We ran rev-vdW-DF2 on the band of the umbrella of CH3 bonded to C (one mode per cell) at the reacting site after the step (O)2Hf(NEtMe)2* + H2O → (O)2Hf(NEtMe)(OH)* + HNEtMe (earlier: Hf(NEtMe)4 binds at O-H and loses NEtMe as HNEtMe, then the grafted group loses NEtMe as HNEtMe to another O-H) on amorphous SiO2 surface model (OH coverage = 4.1 nm⁻²) (1.5 nm² cell) (remark: such values missed their lab check in r2SCAN+rVV10; one small patch, and a learned potential made the glass; the product may have lower forms) and found that its harmonic frequency is 1354 cm⁻¹.

When the zirconium–titanium complex (Zr_Hf–Ti_Hf) in ferroelectric orthorhombic hafnium dioxide (charge -2, spin 1, about C1 symmetry, nucleus: Zr with 7 O at 2.03 to 2.35 Å, part of the defect, 3.67 Å from the atom with the most spin) is calculated with HSE (remark: hardly checked against measurements for such a metal; the electron may be partly the host's own; the isotropic part lacks core polarization), the axial hyperfine parameter b of ⁹¹Zr (defined by A∥ = a + 2b) is -0.18 MHz.